Relaxed structures from a DFT study of interstitial H in amorphous In-Al-Zn oxide (In:Al:Zn = 3:1:2)

They can include metastable forms and reference structures, such as a clean host or a free molecule. Learned potentials proposed many of the starting structures, and made any amorphous part.

A periodic cell (Al11HIn33O88Zn22, charge +1), relaxed in r2SCAN:
155
Lattice="12.6124 0 0 0 12.6124 0 0 0 12.6124" pbc="T T T"
O 6.715 1.533 0.03
O 7.472 6.095 0.007
In 1.009 2.87 0.195
Al 8.629 4.759 0.248
O 0.774 0.78 0.296
O 10.223 5.495 0.324
In 8.825 8.108 0.292
Al 6.096 12.49 0.342
Zn 3.204 11.122 0.553
O 4.598 9.736 0.671
O 9.614 10.073 0.661
Zn 1.43 8.153 0.897
O 12.044 7.801 1.02
O 1.442 10.121 1.051
O 4.486 12.585 1.081
O 2.7 2.885 1.509
O 0.631 4.499 1.528
In 11.699 9.96 1.472
In 2.728 5.093 1.568
O 7.097 11.681 1.579
O 7.915 4.147 1.73
In 9.185 12.033 1.739
Zn 6.987 2.391 1.832
O 4.818 5.528 1.833
In 11.648 5.839 1.847
In 6.823 6.181 2.014
O 8.73 7.235 2.145
O 11.328 12.003 2.122
Zn 0.486 0.34 2.16
O 2.372 7.143 2.172
In 5.704 10.283 2.366
In 3.74 1.376 2.451
Zn 4.104 7.791 2.609
O 6.022 8.182 2.654
O 8.579 1.548 2.788
O 2.243 12.314 2.899
O 5.497 2.63 3.037
Zn 2.029 10.334 2.975
O 10.753 4.445 3.146
Zn 9.102 3.536 3.175
O 10.489 9.26 3.213
Zn 1.086 3.469 3.371
O 3.764 9.723 3.509
O 0.219 10.142 3.486
O 0.552 1.653 3.624
Al 9.268 8.081 3.553
O 2.622 4.639 3.7
In 4.748 4.724 3.808
O 12.611 6.483 3.768
O 6.726 5.753 4.03
Zn 11.331 11.426 4.011
O 9.283 11.816 4.089
Al 8.814 0.898 4.421
O 5.939 10.976 4.369
O 4.193 6.827 4.465
In 12.056 8.463 4.454
O 3.785 1.305 4.553
In 2.072 6.541 4.572
O 8.032 8.806 4.591
O 10.123 7.103 4.818
In 6.119 7.718 4.812
In 11.318 5.261 4.942
Zn 7.801 10.801 4.941
In 2.092 0.186 4.968
O 8.306 3.788 5
In 5.684 1.873 5.101
Al 4.41 10.335 5.051
O 10.085 1.88 5.218
O 0.299 3.845 5.326
O 7.444 0.852 5.509
In 12.148 1.834 5.463
O 1.217 8.202 5.543
O 12.381 12.267 5.508
O 5.554 4.028 5.59
Al 7.157 4.961 5.626
O 3.234 11.243 6.002
Al 9.356 3.173 6.245
O 5.08 9.093 6.158
O 7.278 6.698 6.309
In 9.18 8.199 6.408
O 11.22 9.191 6.404
O 1.528 1.582 6.518
O 2.392 5.657 6.485
O 10.43 4.501 6.628
Zn 11.512 11.048 6.788
In 1.76 3.734 6.908
O 8.167 10.082 6.91
O 5.509 1.874 7.25
Zn 5.26 3.938 7.547
O 7.354 4.521 7.5
In 0.489 8.572 7.452
Zn 7.226 1.188 7.705
O 11.719 1.662 7.693
O 8.954 2.221 7.688
O 10.042 12.041 7.662
In 3.46 6.861 7.758
In 6.201 9.785 7.769
O 0.641 10.738 7.916
In 0.733 0.258 8.02
Zn 10.73 5.723 8.142
Al 6.929 6.331 8.05
O 9.483 7.171 8.12
In 2.956 10.631 8.068
Al 10.163 1.063 8.247
O 3.448 3.377 8.226
O 5.181 5.884 8.172
O 2.496 8.618 8.213
Zn 3.984 1.455 8.286
O 12.427 6.784 8.255
Al 8.71 11.101 8.286
O 7.182 11.979 8.48
O 2.732 0.032 8.625
O 6.844 8.069 8.634
O 0.697 4.086 8.714
O 4.829 10.498 9.143
In 8.361 3.896 9.338
Al 0.662 5.737 9.367
O 10.447 4.285 9.46
O 2.413 6.058 9.492
In 12.033 2.732 9.614
O 7.661 5.904 9.7
O 9.167 10.16 9.657
O 7.278 2.107 9.796
In 8.642 8.078 9.791
Zn 5.688 12.249 9.787
O 0.414 0.789 10.027
O 10.241 1.196 9.989
O 4.555 1.168 10.245
In 3.244 4.207 10.171
In 2.484 0.664 10.795
O 5.198 4.365 10.927
O 12.525 5.738 10.939
O 4.606 7.711 10.921
Zn 5.759 2.51 11.028
In 6.118 6.311 11.022
Zn 2.747 7.339 10.999
O 2.216 2.712 11.102
O 10.174 8.106 11.277
Zn 10.133 10.255 11.312
O 2.659 11.307 11.296
In 8.583 1.562 11.375
Zn 10.962 4.614 11.389
In 5.471 9.564 11.368
O 8.718 3.643 11.54
O 1.212 8.325 11.493
O 7.294 8.461 11.472
O 6.186 11.529 11.496
Zn 11.982 7.457 11.614
Zn 1.067 10.293 11.573
In 11.656 0.445 11.729
O 11.806 2.819 11.715
O 11.873 10.907 11.817
O 2.989 5.519 12.102
H 3.953 5.407 12.19
O 9.696 0.342 12.54

A periodic cell (Al11HIn33O88Zn22, charge +1), relaxed in HSE06:
155
Lattice="12.6124 0 0 0 12.6124 0 0 0 12.6124" pbc="T T T"
O 6.727 1.508 0.014
O 7.427 6.061 0.014
In 1.014 2.879 0.183
O 0.709 0.824 0.32
Al 8.625 4.773 0.264
O 10.207 5.543 0.331
In 8.924 8.096 0.309
Al 6.111 12.47 0.338
Zn 3.215 11.15 0.575
O 4.588 9.74 0.731
O 9.675 10.071 0.657
Zn 1.421 8.165 0.918
O 12.039 7.797 1.022
O 1.402 10.127 1.076
O 4.526 12.587 1.12
O 0.641 4.508 1.505
In 11.705 9.95 1.516
O 7.13 11.64 1.544
O 2.649 2.876 1.581
In 2.732 5.103 1.579
O 7.917 4.145 1.734
In 9.206 12.041 1.717
Zn 6.991 2.39 1.823
O 4.819 5.5 1.848
In 11.665 5.83 1.84
In 6.803 6.193 2.012
O 8.696 7.248 2.145
O 11.323 11.987 2.136
Zn 0.475 0.351 2.165
O 2.376 7.138 2.17
In 5.726 10.29 2.385
In 3.761 1.383 2.452
Zn 4.079 7.833 2.651
O 6.011 8.19 2.673
O 8.586 1.54 2.776
O 2.245 12.323 2.894
O 5.501 2.624 3.031
Zn 2.004 10.355 3
O 10.751 4.452 3.127
Zn 9.103 3.535 3.174
O 10.485 9.212 3.21
Zn 1.134 3.432 3.352
O 3.754 9.737 3.506
O 0.195 10.131 3.518
Al 9.255 8.056 3.566
O 0.563 1.632 3.66
O 2.626 4.65 3.705
In 4.745 4.746 3.818
O 12.598 6.475 3.767
O 6.724 5.768 4.029
Zn 11.33 11.445 4.029
O 9.278 11.821 4.088
Al 8.811 0.902 4.41
O 5.942 10.999 4.354
O 3.794 1.315 4.545
O 4.179 6.828 4.475
In 12.035 8.443 4.46
In 2.06 6.526 4.58
O 8.036 8.8 4.608
O 10.11 7.089 4.834
In 6.111 7.714 4.81
In 2.091 0.229 4.949
In 11.315 5.242 4.921
Zn 7.806 10.797 4.941
O 8.311 3.81 5.001
Al 4.414 10.354 5.028
In 5.687 1.889 5.088
O 10.082 1.893 5.201
O 0.293 3.833 5.327
O 7.438 0.874 5.486
In 12.136 1.834 5.471
O 1.186 8.168 5.538
O 12.356 12.276 5.531
O 5.561 4.035 5.575
Al 7.157 4.974 5.626
O 3.218 11.259 5.949
O 5.092 9.109 6.115
Al 9.355 3.18 6.238
O 7.252 6.709 6.314
In 9.179 8.203 6.413
O 11.215 9.181 6.409
O 1.517 1.584 6.52
O 2.38 5.643 6.489
O 10.437 4.504 6.612
Zn 11.503 11.039 6.809
In 1.734 3.732 6.91
O 8.146 10.085 6.925
O 5.512 1.886 7.231
In 0.489 8.567 7.439
Zn 5.254 3.944 7.53
O 7.355 4.535 7.498
Zn 7.225 1.19 7.692
O 11.71 1.659 7.691
O 8.955 2.223 7.675
In 6.193 9.74 7.747
O 10.039 12.034 7.687
In 3.434 6.84 7.761
O 0.646 10.738 7.899
In 0.724 0.26 8.013
In 2.946 10.635 7.984
Zn 10.723 5.741 8.123
Al 6.919 6.334 8.055
O 9.452 7.175 8.123
Al 10.154 1.062 8.246
O 3.434 3.374 8.208
O 5.166 5.891 8.166
O 2.5 8.616 8.151
Zn 3.983 1.449 8.254
O 12.431 6.79 8.258
Al 8.697 11.102 8.301
O 7.218 12.024 8.52
O 2.717 0.026 8.596
O 0.712 4.087 8.735
O 6.834 8.063 8.661
O 4.802 10.54 8.994
In 8.372 3.913 9.329
O 10.441 4.302 9.444
Al 0.657 5.744 9.372
O 2.412 6.057 9.508
In 12.005 2.747 9.594
O 7.638 5.893 9.706
O 9.159 10.143 9.654
O 7.306 2.159 9.814
In 8.634 8.079 9.803
Zn 5.663 12.18 9.774
O 0.428 0.831 10.006
O 10.247 1.221 9.984
In 3.208 4.182 10.142
O 4.565 1.142 10.2
In 2.497 0.665 10.74
O 5.148 4.334 10.924
O 12.513 5.75 10.931
Zn 5.75 2.479 11.003
In 6.101 6.231 11.029
Zn 2.787 7.305 11.038
O 4.66 7.694 10.999
O 2.281 2.687 11.151
O 10.202 8.107 11.257
Zn 10.168 10.243 11.291
In 8.603 1.599 11.38
Zn 10.946 4.626 11.394
O 2.64 11.359 11.352
O 1.258 8.326 11.514
O 7.38 8.465 11.532
In 5.561 9.49 11.521
O 6.129 11.48 11.506
O 8.765 3.667 11.554
Zn 12.017 7.474 11.611
Zn 1.072 10.299 11.594
In 11.663 0.462 11.703
O 11.831 2.856 11.682
O 11.887 10.952 11.739
O 2.99 5.475 12.112
H 3.941 5.28 12.158
O 9.71 0.372 12.534

A periodic cell (Al11HIn33O88Zn22, charge +1), relaxed in r2SCAN:
155
Lattice="12.6124 0 0 0 12.6124 0 0 0 12.6124" pbc="T T T"
O 6.744 1.512 0.038
O 7.505 6.113 0.003
In 1.049 2.877 0.17
Al 8.654 4.766 0.243
O 0.787 0.782 0.293
O 10.255 5.475 0.321
In 8.798 8.152 0.303
Al 6.124 12.47 0.352
Zn 3.183 11.14 0.617
O 4.572 9.733 0.701
O 9.624 10.095 0.664
Zn 1.426 8.14 0.889
O 12.044 7.796 1.027
O 1.421 10.113 1.078
O 4.53 12.558 1.118
O 2.795 2.87 1.407
In 2.815 5.098 1.422
O 0.661 4.459 1.542
In 11.716 9.967 1.478
O 7.135 11.666 1.576
O 7.943 4.143 1.721
In 9.212 12.051 1.748
Zn 7.021 2.389 1.839
O 4.914 5.417 1.751
In 11.685 5.808 1.832
In 6.851 6.183 2.014
O 2.425 7.13 2.114
O 8.743 7.241 2.139
O 11.346 12.014 2.136
Zn 0.503 0.358 2.158
In 3.764 1.388 2.439
In 5.719 10.3 2.364
Zn 4.11 7.857 2.572
O 6.041 8.192 2.635
O 8.603 1.534 2.791
O 2.263 12.315 2.877
O 5.533 2.62 3.039
Zn 2.026 10.337 3.002
Zn 9.115 3.544 3.183
O 10.77 4.436 3.153
O 10.506 9.249 3.201
Zn 1.113 3.497 3.344
O 3.774 9.739 3.51
O 0.222 10.167 3.527
O 0.605 1.666 3.636
O 2.664 4.646 3.601
Al 9.287 8.073 3.55
O 0.02 6.476 3.739
In 4.77 4.719 3.762
O 6.751 5.756 4.027
Zn 11.354 11.449 4.029
O 9.307 11.815 4.114
Al 8.828 0.897 4.432
O 4.218 6.832 4.39
In 12.072 8.45 4.434
O 5.963 10.979 4.368
O 3.792 1.33 4.54
In 2.107 6.515 4.522
O 8.051 8.795 4.593
O 10.139 7.095 4.818
In 6.124 7.718 4.794
In 11.351 5.266 4.938
Zn 7.822 10.785 4.939
In 2.1 0.22 4.95
O 8.292 3.777 5.002
Al 4.427 10.349 5.046
In 5.69 1.89 5.102
O 10.103 1.885 5.215
O 0.343 3.871 5.322
O 7.45 0.863 5.512
In 12.172 1.874 5.464
O 1.238 8.17 5.502
O 12.409 12.303 5.531
O 5.544 4.047 5.586
Al 7.152 4.965 5.628
O 3.251 11.27 5.982
O 5.091 9.097 6.146
Al 9.358 3.174 6.238
O 7.241 6.702 6.323
O 2.493 5.631 6.437
In 9.197 8.188 6.406
O 11.227 9.19 6.389
O 1.561 1.614 6.532
O 10.437 4.498 6.606
Zn 11.521 11.046 6.778
In 1.801 3.751 6.928
O 8.172 10.062 6.922
O 5.496 1.887 7.252
In 0.514 8.572 7.407
Zn 5.245 3.951 7.542
O 7.362 4.526 7.503
O 10.047 12.043 7.647
Zn 7.225 1.185 7.67
O 11.725 1.671 7.684
O 8.951 2.218 7.68
In 3.474 6.855 7.776
In 6.206 9.761 7.768
O 0.65 10.734 7.888
In 0.738 0.255 7.99
In 2.966 10.638 8.033
Zn 10.713 5.712 8.127
Al 6.931 6.321 8.072
O 9.425 7.137 8.124
O 2.518 8.633 8.132
Al 10.169 1.066 8.235
O 12.41 6.772 8.151
Zn 3.975 1.481 8.312
O 3.475 3.415 8.326
O 5.184 5.863 8.254
Al 8.718 11.104 8.279
O 7.192 11.985 8.466
O 2.734 0.027 8.619
O 0.703 4.1 8.709
O 6.825 8.056 8.675
O 4.831 10.491 9.134
In 8.365 3.895 9.336
Al 0.631 5.772 9.316
O 10.444 4.263 9.432
O 2.37 6.104 9.442
In 12.056 2.724 9.601
O 7.615 5.878 9.738
O 9.174 10.172 9.66
O 7.278 2.115 9.803
In 8.642 8.101 9.795
Zn 5.71 12.224 9.768
O 0.402 0.748 10.006
O 10.242 1.19 9.976
O 4.558 1.118 10.242
In 3.138 4.263 10.257
In 2.473 0.611 10.784
O 12.439 5.79 10.853
O 4.54 7.733 10.93
Zn 5.777 2.37 11.044
O 2.198 2.639 11.051
In 6.143 6.48 11.059
Zn 2.7 7.183 11.14
O 5.224 4.299 11.199
O 10.144 8.123 11.29
Zn 10.149 10.27 11.315
O 2.694 11.274 11.333
In 8.619 1.571 11.37
Zn 10.962 4.604 11.364
In 5.373 9.6 11.362
O 8.738 3.646 11.536
O 1.197 8.321 11.492
O 7.243 8.482 11.477
O 6.182 11.523 11.498
Zn 11.965 7.475 11.626
Zn 1.085 10.27 11.579
In 11.677 0.444 11.723
O 11.83 2.82 11.693
O 11.892 10.906 11.822
O 2.816 5.418 12.002
H 4.89 4.423 12.109
O 9.721 0.348 12.54

A periodic cell (Al11HIn33O88Zn22, charge +1), relaxed in HSE06:
155
Lattice="12.6124 0 0 0 12.6124 0 0 0 12.6124" pbc="T T T"
O 6.754 1.496 0.027
O 7.479 6.09 0.017
In 1.044 2.878 0.168
O 0.719 0.819 0.324
Al 8.656 4.775 0.261
O 10.245 5.51 0.333
In 8.851 8.139 0.306
Al 6.129 12.458 0.344
Zn 3.195 11.154 0.612
O 4.592 9.76 0.716
O 9.654 10.086 0.66
Zn 1.415 8.157 0.906
O 12.037 7.798 1.032
O 1.397 10.125 1.09
O 4.541 12.582 1.114
In 2.808 5.112 1.43
O 0.663 4.48 1.506
In 11.706 9.952 1.513
O 2.686 2.857 1.556
O 7.149 11.643 1.553
O 7.941 4.14 1.725
In 9.22 12.059 1.724
Zn 7.019 2.386 1.834
O 4.901 5.407 1.778
In 11.696 5.805 1.83
In 6.83 6.185 2.016
O 2.426 7.129 2.103
O 8.706 7.258 2.137
O 11.331 11.99 2.144
Zn 0.487 0.358 2.17
In 3.779 1.375 2.447
In 5.74 10.287 2.368
Zn 4.083 7.871 2.629
O 6.024 8.188 2.655
O 8.607 1.528 2.778
O 2.258 12.319 2.89
O 5.526 2.611 3.032
Zn 2.004 10.352 3.014
O 10.763 4.449 3.137
Zn 9.115 3.543 3.183
O 10.496 9.214 3.205
Zn 1.197 3.433 3.287
O 3.766 9.749 3.504
O 0.2 10.142 3.538
O 2.661 4.671 3.615
Al 9.275 8.05 3.56
O 0.6 1.647 3.664
O 0.009 6.469 3.743
In 4.758 4.739 3.776
O 6.742 5.764 4.028
Zn 11.347 11.453 4.039
O 9.296 11.819 4.112
O 5.966 10.99 4.343
Al 8.826 0.901 4.419
O 4.202 6.833 4.42
In 12.053 8.431 4.441
O 3.804 1.316 4.538
In 2.089 6.499 4.546
O 8.053 8.783 4.606
O 10.133 7.083 4.827
In 6.118 7.71 4.798
In 2.102 0.239 4.95
In 11.357 5.238 4.919
Zn 7.825 10.774 4.93
O 8.294 3.789 5.003
Al 4.435 10.362 5.025
In 5.687 1.906 5.089
O 10.101 1.894 5.199
O 0.336 3.852 5.343
O 7.443 0.886 5.487
In 12.165 1.868 5.467
O 1.208 8.141 5.505
O 12.391 12.301 5.538
O 5.545 4.051 5.572
Al 7.151 4.97 5.629
O 3.248 11.271 5.955
O 5.11 9.115 6.113
Al 9.36 3.177 6.231
O 7.229 6.703 6.324
In 9.204 8.191 6.404
O 11.229 9.185 6.393
O 1.556 1.605 6.539
O 2.471 5.615 6.453
O 10.439 4.502 6.591
Zn 11.525 11.042 6.798
In 1.77 3.744 6.941
O 8.159 10.057 6.931
O 5.502 1.9 7.232
In 0.514 8.57 7.402
Zn 5.233 3.958 7.529
O 7.358 4.532 7.501
Zn 7.23 1.179 7.625
O 11.721 1.657 7.681
O 8.956 2.214 7.666
O 10.047 12.031 7.668
In 3.444 6.835 7.78
In 6.204 9.722 7.752
O 0.66 10.739 7.885
In 0.743 0.259 7.999
In 2.973 10.635 7.987
Zn 10.713 5.727 8.108
Al 6.918 6.318 8.068
O 9.425 7.156 8.122
O 2.523 8.63 8.09
Al 10.162 1.059 8.231
O 5.169 5.875 8.224
O 12.421 6.778 8.165
Zn 3.983 1.481 8.288
O 3.458 3.412 8.324
Al 8.707 11.101 8.285
O 7.217 12.016 8.472
O 2.739 0.016 8.598
O 0.716 4.093 8.744
O 6.825 8.047 8.688
O 4.83 10.493 9.06
In 8.368 3.909 9.331
Al 0.628 5.774 9.331
O 10.433 4.279 9.417
O 2.369 6.099 9.46
In 12.011 2.737 9.577
O 7.604 5.87 9.73
O 9.154 10.164 9.66
O 7.312 2.154 9.825
In 8.644 8.104 9.79
Zn 5.712 12.182 9.754
O 0.436 0.808 9.995
O 10.255 1.208 9.97
O 4.584 1.101 10.201
In 3.115 4.248 10.251
In 2.506 0.618 10.741
O 12.428 5.799 10.855
Zn 5.782 2.359 11.028
O 4.58 7.728 10.979
In 6.159 6.456 11.063
O 2.322 2.616 11.16
O 5.213 4.294 11.166
Zn 2.727 7.17 11.158
O 10.152 8.123 11.276
Zn 10.164 10.265 11.303
In 8.639 1.603 11.377
Zn 10.951 4.613 11.374
In 5.437 9.562 11.427
O 2.666 11.317 11.358
O 1.226 8.321 11.508
O 7.285 8.459 11.499
O 6.164 11.497 11.496
O 8.784 3.666 11.55
Zn 11.984 7.488 11.628
Zn 1.079 10.274 11.591
In 11.687 0.457 11.699
O 11.857 2.851 11.66
O 11.894 10.944 11.754
O 2.852 5.396 12.01
H 4.841 4.43 12.054
O 9.733 0.37 12.531

A periodic cell (Al11HIn33O88Zn22, charge -1), relaxed in r2SCAN:
155
Lattice="12.6124 0 0 0 12.6124 0 0 0 12.6124" pbc="T T T"
O 7.468 6.128 0.008
O 6.731 1.517 0.093
In 1.032 2.87 0.156
Zn 3.149 11.109 0.233
Al 8.624 4.789 0.266
O 10.23 5.496 0.319
In 8.825 8.156 0.312
O 0.598 0.839 0.369
Al 6.209 12.456 0.473
O 4.494 9.787 0.615
O 9.689 10.068 0.654
Zn 1.459 8.162 0.856
O 1.474 10.16 0.927
O 12.06 7.799 1.023
O 2.774 2.835 1.432
In 2.847 5.085 1.393
In 11.75 9.965 1.436
O 0.671 4.494 1.495
O 7.241 11.53 1.589
O 4.808 12.442 1.565
O 7.917 4.177 1.747
O 4.887 5.547 1.822
In 11.689 5.817 1.821
In 9.241 11.992 1.774
Zn 6.973 2.429 1.875
In 6.838 6.253 2.024
O 2.413 7.146 2.111
Zn 0.421 0.418 2.215
O 8.748 7.27 2.157
O 11.33 11.972 2.159
In 5.548 10.44 2.393
In 3.73 1.356 2.502
Zn 4.117 7.829 2.567
O 6.007 8.279 2.631
O 8.565 1.581 2.828
Zn 2.057 10.433 2.847
O 2.16 12.401 3.02
O 5.488 2.684 3.081
O 10.731 4.492 3.15
Zn 9.1 3.555 3.197
O 10.497 9.305 3.239
Zn 1.092 3.537 3.313
O 0.267 10.091 3.392
O 0.361 1.817 3.518
O 3.721 9.773 3.549
O 2.654 4.662 3.582
Al 9.293 8.106 3.569
O 0.019 6.479 3.736
In 4.762 4.753 3.789
O 6.757 5.792 4.037
Zn 11.349 11.363 4.026
O 9.284 11.83 4.132
Al 8.819 0.913 4.448
O 4.212 6.856 4.411
In 12.085 8.458 4.423
In 2.1 6.539 4.5
O 5.908 10.937 4.462
O 3.809 1.311 4.613
O 8.051 8.81 4.603
O 10.151 7.12 4.822
In 6.132 7.752 4.789
In 11.35 5.274 4.944
Zn 7.788 10.802 4.928
O 8.288 3.798 5.028
In 2.207 0.092 5.116
In 5.697 1.934 5.134
Al 4.366 10.292 5.138
O 10.095 1.896 5.239
O 0.331 3.879 5.334
In 12.178 1.842 5.428
O 7.442 0.879 5.53
O 1.23 8.181 5.512
O 12.386 12.253 5.494
O 5.543 4.091 5.609
Al 7.156 4.995 5.648
O 5.064 9.014 6.187
O 3.25 11.189 6.152
Al 9.365 3.19 6.257
O 7.283 6.726 6.324
O 2.467 5.652 6.41
In 9.192 8.196 6.427
O 11.225 9.215 6.37
O 1.508 1.586 6.487
O 10.428 4.53 6.614
Zn 11.493 11.068 6.806
In 1.785 3.758 6.908
O 8.165 10.085 6.911
O 5.532 1.944 7.281
In 0.512 8.617 7.411
O 7.353 4.557 7.523
Zn 5.223 3.997 7.58
Zn 7.233 1.201 7.711
O 11.726 1.67 7.71
O 8.956 2.239 7.698
In 3.445 6.882 7.741
O 10.027 12.068 7.662
In 6.19 9.783 7.752
In 0.728 0.258 8.016
O 0.56 10.747 7.98
Al 6.92 6.36 8.075
O 9.47 7.164 8.147
Zn 10.732 5.716 8.159
O 5.176 5.929 8.167
O 12.427 6.81 8.174
O 2.492 8.64 8.183
Al 10.166 1.086 8.268
Zn 4.007 1.523 8.329
O 3.426 3.421 8.272
Al 8.712 11.103 8.281
In 2.908 10.63 8.537
O 7.195 11.992 8.481
O 2.732 0.121 8.579
O 0.629 4.132 8.632
O 6.854 8.094 8.637
O 4.942 10.451 9.249
Al 0.656 5.774 9.309
In 8.314 3.91 9.359
O 10.401 4.253 9.437
O 2.398 6.065 9.429
In 12.106 2.737 9.623
O 9.176 10.149 9.64
O 7.308 2.066 9.819
O 7.602 5.922 9.75
In 8.606 8.058 9.827
Zn 5.779 12.237 9.841
O 0.398 0.729 10.039
O 10.229 1.17 10.011
O 4.577 1.104 10.23
In 3.22 4.232 10.298
O 2.526 10.968 10.678
In 2.498 0.56 10.796
O 5.264 4.231 10.789
O 12.429 5.749 10.829
Zn 5.763 2.408 11.047
O 2.11 2.645 10.98
O 4.613 7.667 10.968
In 6.002 6.165 11.094
Zn 2.748 7.176 11.106
O 10.164 8.096 11.283
Zn 10.133 10.233 11.291
In 8.602 1.581 11.41
Zn 10.918 4.609 11.352
In 5.486 9.536 11.371
Zn 0.965 10.174 11.383
O 1.187 8.241 11.471
O 7.339 8.561 11.511
O 8.686 3.663 11.563
Zn 11.962 7.423 11.62
O 6.143 11.552 11.593
In 11.623 0.444 11.712
O 11.792 2.853 11.683
O 11.863 10.896 11.792
O 2.81 5.433 12
H 3.008 0.12 12.547
O 9.689 0.349 12.578

A periodic cell (Al11HIn33O88Zn22, charge -1), relaxed in HSE06:
155
Lattice="12.6124 0 0 0 12.6124 0 0 0 12.6124" pbc="T T T"
O 7.445 6.126 0.014
O 6.745 1.513 0.081
In 1.037 2.871 0.151
Zn 3.146 11.093 0.2
Al 8.623 4.812 0.28
O 10.227 5.522 0.334
In 8.847 8.164 0.315
O 0.572 0.862 0.382
Al 6.217 12.456 0.459
O 4.517 9.806 0.606
O 9.706 10.069 0.654
Zn 1.442 8.176 0.875
O 1.469 10.17 0.926
O 12.052 7.801 1.035
In 2.844 5.107 1.403
O 2.699 2.827 1.543
O 0.678 4.508 1.462
In 11.734 9.953 1.46
O 7.253 11.53 1.565
O 4.825 12.46 1.559
O 7.913 4.188 1.748
O 4.889 5.509 1.829
In 11.703 5.807 1.822
In 9.246 12.006 1.752
Zn 6.972 2.437 1.869
In 6.813 6.268 2.023
O 2.419 7.147 2.101
Zn 0.404 0.428 2.224
O 8.713 7.295 2.152
O 11.321 11.952 2.159
In 5.56 10.447 2.372
In 3.746 1.345 2.51
Zn 4.082 7.873 2.631
O 5.988 8.28 2.647
O 8.569 1.591 2.819
Zn 2.037 10.459 2.854
O 5.484 2.682 3.078
O 10.723 4.512 3.141
O 2.149 12.417 3.052
Zn 9.097 3.564 3.195
Zn 1.168 3.479 3.252
O 10.489 9.29 3.252
O 0.253 10.058 3.385
O 0.312 1.833 3.51
O 3.72 9.792 3.533
O 2.655 4.681 3.592
Al 9.287 8.091 3.575
O 0.018 6.467 3.744
In 4.758 4.76 3.79
O 6.749 5.799 4.035
Zn 11.333 11.353 4.025
O 9.265 11.842 4.114
Al 8.817 0.924 4.435
O 4.199 6.856 4.429
In 12.074 8.438 4.425
O 5.916 10.96 4.418
In 2.09 6.517 4.528
O 3.822 1.314 4.611
O 8.054 8.795 4.615
O 10.154 7.112 4.824
In 6.132 7.742 4.789
In 11.364 5.245 4.932
Zn 7.79 10.788 4.908
O 8.291 3.811 5.031
In 2.242 0.098 5.135
In 5.698 1.951 5.123
Al 4.389 10.312 5.11
O 10.096 1.904 5.228
In 12.178 1.824 5.422
O 0.325 3.854 5.37
O 7.438 0.907 5.51
O 1.207 8.153 5.516
O 12.353 12.244 5.489
O 5.543 4.094 5.596
Al 7.152 5 5.648
O 5.102 9.046 6.149
O 3.274 11.193 6.129
Al 9.37 3.193 6.25
O 7.271 6.724 6.326
O 2.449 5.636 6.431
In 9.2 8.195 6.423
O 11.232 9.207 6.371
O 1.502 1.56 6.491
O 10.426 4.538 6.602
Zn 11.496 11.064 6.818
In 1.754 3.75 6.931
O 8.155 10.076 6.915
O 5.53 1.95 7.267
In 0.514 8.613 7.406
O 7.344 4.56 7.526
Zn 5.21 3.999 7.567
Zn 7.237 1.195 7.664
O 11.725 1.648 7.707
O 8.961 2.233 7.684
In 6.189 9.753 7.746
O 10.022 12.056 7.679
In 3.413 6.854 7.764
In 0.735 0.254 8.033
O 0.569 10.748 7.978
Zn 10.73 5.729 8.147
Al 6.905 6.355 8.073
O 9.468 7.182 8.146
O 5.16 5.935 8.151
O 12.44 6.813 8.188
O 2.498 8.639 8.156
Al 10.16 1.077 8.26
Zn 4.009 1.523 8.321
O 3.408 3.418 8.273
Al 8.7 11.096 8.28
O 7.203 12.005 8.471
O 2.74 0.099 8.572
O 6.85 8.083 8.645
In 2.913 10.616 8.556
O 0.628 4.118 8.669
O 4.949 10.428 9.233
Al 0.646 5.767 9.327
In 8.314 3.922 9.353
O 10.387 4.264 9.427
O 2.389 6.053 9.451
In 12.045 2.738 9.603
O 9.158 10.143 9.636
O 7.588 5.916 9.747
O 7.344 2.095 9.837
In 8.602 8.06 9.825
Zn 5.79 12.207 9.835
O 0.425 0.77 10.037
O 10.245 1.193 10.002
O 4.595 1.085 10.206
In 3.217 4.223 10.305
O 2.515 10.969 10.676
In 2.524 0.558 10.783
O 5.253 4.223 10.782
O 12.407 5.757 10.832
Zn 5.774 2.397 11.027
O 4.64 7.653 11.003
O 2.204 2.624 11.058
In 6.001 6.134 11.096
Zn 2.764 7.161 11.129
O 10.161 8.1 11.279
Zn 10.137 10.229 11.281
In 8.628 1.617 11.42
Zn 10.907 4.607 11.365
In 5.521 9.516 11.39
Zn 0.955 10.163 11.391
O 1.199 8.233 11.487
O 7.372 8.573 11.52
O 8.72 3.689 11.576
Zn 11.963 7.428 11.63
O 6.141 11.537 11.59
In 11.642 0.451 11.701
O 11.817 2.869 11.661
O 11.86 10.921 11.752
O 2.826 5.414 12.011
H 3.006 0.129 12.54
O 9.708 0.374 12.569
